Compound & Space group & Case & Method & Remark & Result \\
\hline
amorphous In-Zn-O with In:Zn = 1:3 & - & O atom (neighbours Zn at 1.97 Å (which has 4 O), In at 2.04 Å (4 O), In at 2.10 Å (6 O); 2.36 Å from the defect) at interstitial H (charge -1; as H on metal; nearest metals Zn at 1.6 Å, Zn at 1.7 Å, Zn at 2.0 Å, Zn at 2.6 Å and Zn at 3.4 Å) & LAK ΔSCF on r²SCAN geometries & not checked against measurements; a learned potential made the glass; usually not the lowest form at this charge; without the cell's charged background, about 0.2 eV higher per unit of positive charge & XPS chemical shift ΔEb of the O 1s level relative to its mean in the defect-free film -0.49 eV \\
gaseous NF2Br & - & name: bromodifluoroamine & ωB97M-V//ωB97X-D3(BJ) & - & Br 4p component of the MO hosting the attached electron after dissociation of the anion 97 %; √⟨r²⟩ for the orbital holding the added electron in the fragmented anion 1.4 Å \\
W & Im-3m, No. 229 & tin as a solute on the (110) face, (5 4 -1) vicinal slab, no reconstruction, steps ∥ [1-11], terraces 11.6 Å across, 1 Sn/8.2 Å of step, Sn-for-W substitution in the surface layer at the step foot & GGA-PBEsol & the guest largely left this site as it relaxed & vertical position with respect to the bulk-terminated step edge (positive upward) -1.14 Å; lateral distance from the unrelaxed step edge (positive towards the lower terrace) 1.90 Å; closest Sn-W contact 2.70 Å \\
AlTi2C & P63/mmc, No. 194 & one Ar atom captured by the Ti monovacancy, Ar with 5 Ti and 7 Al neighbors, one Al leaving its site to form the antisite Al_Ti & r²SCAN & not checked against measurements; the lone vacancy reconstructs, with one Al atom moved from its own site to a site of Ti & interstitial Ar–vacancy binding energy without zero-point correction (positive = attractive) 3.82 eV; vacancy trapping energy of interstitial argon with zero-point correction (positive when trapping is favorable) 3.84 eV \\
amorphous In-Zn-O with In:Zn = 1:1 & - & Zn atom (bonded to 4 O; 3.19 Å from the defect) at an O vacancy with one H 4.1 Å away (charge -1; as H on metal; the missing O was bonded to 2 In and 2 Zn; the metals nearest to the vacant site are Zn at 1.6 Å, In at 1.8 Å, In at 2.5 Å, In at 3.1 Å and Zn at 3.3 Å) & r²SCAN & such values missed their lab check; a learned potential made the glass; metals trap two of the electrons, and in HSE06 such forms are almost never as stable as charge +1 & QCC C_Q for Zn-67 16.8 MHz; electric-field-gradient (EFG) asymmetry η 0.16 \\
extra O atom at an interstitial site near the amorphous Al2O3/amorphous InGa3Zn2O8 interface & - & 5.4 Å from interface 1 in a-Al2O3, coordinated by 1 Al and 1 O in the 0 charge state and by 3 Al in the -2 charge state & HISS & one site in one model; the same calculation in HSE06 missed its lab check & effective Hubbard correlation energy U of the defect at charge -1 -1.66 eV \\
hydroxylated α-Al2O3(0001), with 15.3 bridging OH per nm² & - & reaction O-H* + Si(NMe2)4 → O-Si(NMe2)3* + HNMe2 (first ligand exchange), slab area 1.37 nm² per cell & r²SCAN+rVV10 & - & calculated thin-slab Eg including surface states prior to reaction 4.96 eV; calculated E_gap (thin slab, incl. surface states, TS) 3.50 eV \\
ZrF4(-111) in the β phase & - & reaction Zr(NMe2)* + F* + HNMe2(g) → Zr(NMe2)2* + HF(g) at a top Zr atom (originally bonded to 6 F), 1.80 nm^2 surface supercell & ωB97M-V//r²SCAN+rVV10 & not checked against measurements; a state may be metastable & ΔE of ligand uptake 1.23 eV \\
bilayer of GaSe-type GaInS2 (S-Ga-In-S from the bottom) on SnSe2 sliding from AbC AccA to AbC BaaB stacking & - & site letters run upward, cations lowercase and anions uppercase, layers constrained to equal in-plane lattice constants & LDA & not checked against measurements & lattice constant 3.712 Å; change in the potential step ΔV = V(vacuum above) − V(vacuum below) -74.0 mV; switchable P_2D (half the absolute change in vertical dipole per area) 0.328 pC/m; ΔEs per unit cell, starting from AbC AccA stacking 16.39 meV per unit cell; sliding barrier per area out of AbC AccA stacking 1.374 meV Å⁻²; sliding barrier out of AbC BaaB stacking 14.18 meV per unit cell \\
formation of SiH2I* and I* from SiH2I2* on the Ni/Si-terminated NiSi(111) slab with PF3 preadsorbed at a surface density of 2.6 nm⁻² & - & cell cross-section 1.16 nm^2 & rev-vdW-DF2 & this method missed its lab check on clean surfaces' barriers; the layer rearranges into a higher form than its reference, and a lower one may exist; any barrier to entering the layer is left out & apparent activation barrier, referenced to the gas-phase reactant 0.07 eV \\
(0001) surface of ruthenium with every fcc hollow occupied by one hydrogen atom & - & Si atom (in C8H22N2Si; bonded to H and 2 N, and to 2 Ru of the surface) of reacted SiH2(NHtBu)2 (turned into C8H23N2Si (with H from the slab, on Ru)), surface coverage 0.63 nm⁻² & r²SCAN ΔSCF on r²SCAN+rVV10 geometries & its lab check passed, but had no case like this; other products may be lower & BE(Si 2p3/2) relative to the Fermi edge with single-line experimental calibration 101.26 eV \\
4H-SiC & - & nearest-neighbor v_C–N_C pair, C(h) and C(k) sites, total magnetization 1 μ_B (q = 0) and 0 μ_B (q = -1) & DD-r²SCAN + one-dimensional multiphonon theory with HSE06 coupling & such values missed their lab check badly, and real capture can be far faster & direct multiphonon-emission cross section for conduction-band electron capture at 300 K, q = 0 2.5e-18 cm² \\
ordered AlSb0.75As0.25 & P-43m, No. 215 & Pt_Al, atomically ordered alloy & DD-RSH-CAM & - & closest platinum–arsenic distance, charge state +1 2.44 Å; platinum displacement from the lattice site in the +1 charge state 0.25 Å; closest platinum–arsenic distance, charge state 0 2.45 Å; platinum displacement from the lattice site in the 0 charge state 0.24 Å; closest platinum–arsenic distance, charge state -1 2.46 Å; platinum displacement from the lattice site in the -1 charge state 0.19 Å \\
amorphous In-Ga-O with In:Ga = 1:2 & - & O atom (bonded to 1 In and 2 Ga; 2.83 Å from the defect) at an O vacancy (charge +2; the missing O was bonded to 2 In and 1 Ga; nearest metals Ga at 2.2 Å, In at 2.5 Å, Ga at 2.5 Å, In at 2.9 Å and In at 3.5 Å) & r²SCAN & not checked against measurements; a learned potential made the glass; without the cell's charged background, about 0.2 eV higher per unit of positive charge; with the core hole its sign may differ & initial-state O 1s binding energy relative to the average for oxygen in the defect-free film -0.11 eV; change in the atom's initial-state O 1s binding energy on introducing the defect 0.07 eV \\
perovskite BaTiO3 with 1 La for Ba and 1 Sc for Ti in 8 formula units & - & one quasi-random cell, stress-free, space group R3m, pseudocubic axes a ≤ b ≤ c & r²SCAN+rVV10 & not checked against measurements & lattice parameter along the a axis 4.008 Å; b-axis length 4.008 Å; c lattice parameter 4.008 Å; V per formula unit 64.36 Å³; average cation–anion–cation bond angle between linked octahedra 172.5 °; maximum deviation from 90° of the angles between lattice vectors 0.2 ° \\
oxygen vacancy near the interface of silicon (001) with HfO2 & - & 1.0 Å into the amorphous HfO2 from interface 2, the lower (001) face of Si against HfO2, total charge 0, reaction: the O vacancy + H2 → 2 H on its cations & HSE06 + transition-state theory with a kT/h prefactor & one path at one site in one model; the H2 is bound to the site; may include a change elsewhere in the stack; not checked against measurements & log10 of the ZPE-corrected reverse rate constant in s⁻¹ at 125 °C -3.3; log10 of the ZPE-corrected reverse rate constant in s⁻¹ at 400 °C 3.6 \\
N in-diffusion saddle point for the mixed Al–Ni termination of NiAl(110) & - & N loading 5.7 atoms/nm² (4 per cell), one atom—the most weakly bound—between its preferred sites ≤ 2.15 Å and 2.15–4.3 Å deep, rest of the layer on the surface & rev-vdW-DF2 & - & perpendicular height of nitrogen measured from the outermost atoms of the clean surface -1.93 Å; minimum N–Ni interatomic distance 1.88 Å; minimum N–Al interatomic distance 1.93 Å; distance from N to its nearest N neighbor in the adlayer 2.93 Å; QTAIM charge of N -2.04 e \\
single titanium adatom on tantalum (110) subjected to 3% in-plane biaxial compression & - & - & transition-state theory on r²SCAN+rVV10 & not checked against measurements; functionals disagree on its spin & Γ_hop per path in the easiest direction at 25 °C 2.4e+10 s⁻¹; Γ_hop per path in the easiest direction at 100 °C 5.8e+10 s⁻¹ \\
amorphous Ga-Zn-O with Ga:Zn = 2:1 & - & O atom (of a hydroxyl; neighbours Ga at 1.91 Å (which has 3 O), Zn at 1.98 Å (4 O); H at 0.966 Å; 0.97 Å from the defect) at interstitial H (charge -1; as a hydroxyl; nearest metals Zn at 2.3 Å, Ga at 2.5 Å, Ga at 3.1 Å, Zn at 3.4 Å and Ga at 3.4 Å) & HSE06 on r²SCAN geometries & such values missed their lab check; a learned potential made the glass; metals trap two of the electrons; the sign means little, as η is near 1 & ¹⁷O QCC (C_Q) 6.80 MHz; electric-field-gradient (EFG) asymmetry η 0.98 \\
bare GeO2(110) in the rutile structure & - & ordered monolayer of the carboxylic acid C13H26O2 (R-COOH → RCOO* + H*, R = dodecyl, H* on a surface anion) & rev-vdW-DF2 & not checked against measurements; sensitive to the slab's thickness; a small difference, which magnifies errors; at one density or more, protons moved, so the layer isn't quite the equation's product & reaction energy per additional molecule as coverage goes from 3.74 to 4.20 nm⁻² (negative if favourable) -1.0 eV \\
gaseous In2(C4H7O3)2(Me)4 in the saturated vapor over solid In2(C4H7O3)2(Me)4 (C4H7O3 has SMILES COC(=O)C(C)[O-]) & - & molecular crystal, space group P21 & r²SCAN+rVV10//rev-vdW-DF2 & the same calculation in rev-vdW-DF2 missed its lab check on differences between like compounds; melting and decomposition are ignored & mole fraction x at the 1 Torr vapor-pressure temperature 1 \\
α-cristobalite SiO2(101) with 4.9 single silanols per nm² & - & one impact of a neutral 25 eV Ar atom, θi = 0°, b = 0.60 Å from H at +0.1 Å and 1.31 Å from O at −0.3 Å relative to the top, T_slab = 0 K & RPBE on r²SCAN geometries & not checked against measurements; one trajectory, not a mean & net energy change after the Ar impact: relaxed slab with the Ar plus whatever left it at rest, minus pristine slab plus free Ar 2.98 eV \\
free-standing (100) slab of polar orthorhombic (Pca21) Hf0.5Zr0.5O2 with 6 cation layers & - & polar axis c, Hf and Zr in alternating planes, 1×2 cell, bare, doped with 2 Nd for Hf and 1 O vacancy per 51 Å² cell, dopants in the second cation layer at the face with the lower vacuum level before doping & one-shot HSE06 on r²SCAN+rVV10 orbitals and geometries & not checked against measurements; the doped film is only metastable & E_sol(Nd), hexagonal Nd2O3 consumed, monoclinic HfO2 released 0.608 eV per Nd \\
Si3N4 layer on the (111) surface of silicon & - & N vacancy (charge -1; 1.2 Å into the amorphous Si3N4 from the interface; nearest its centre are Si at 1.6 Å, Si at 1.7 Å and Si at 2.1 Å) in a stack & PBEsol on HSE06 geometries & atoms' shifts narrowly missed their lab check; one small model of the interface & initial-state N 1s core-level shift (CLS) in binding energy due to the defect for a single atom at 3.0 Å from its centre (lower in value of 2 inequivalent sites there) -0.26 eV; defect-induced N 1s XPS binding energy shift in the initial-state approximation for the one atom of the higher-valued of 2 types located 3.0 Å from the center of the defect -0.09 eV; defect-induced Si 2p BE shift in the initial-state approximation (one atom, 3.1 Å from the defect center) -0.11 eV; defect-induced N 1s BE shift in the initial-state approximation (one atom, 3.2 Å from the defect center) -0.59 eV; defect-induced ΔEB(Si 2p) (initial state, averaged over 2 atoms 3.4 Å from the defect center) -0.12 eV; initial-state N 1s core-level shift (CLS) in binding energy due to the defect for a single atom at 3.5 Å from its centre (lower in value of 2 inequivalent sites there) -0.60 eV \\